Simulation summary

Formula; Space group; System; Method; Remark; Result
Os; P6_3/mmc; substitutional Ir atom, 1 in 36; PBE; -; DOS within ~0.4 eV of E_F 0.607 states/eV per atom
Ta3NbN4; C2; -; SevenNet-0 (machine-learned potential); -; volume 11.0 Å^3/atom
ZrS2; -; neutral S antisite on the Zr site in a sheet, 36-atom cell; HSE06; doubtful; E_vac − E_VBM 6.94 eV
NiAs-type PtSb; P6_3/mmc; neutral H interstitial, 32-atom cell; PBE; -; DOS within ~0.4 eV of E_F 0.467 states/eV per atom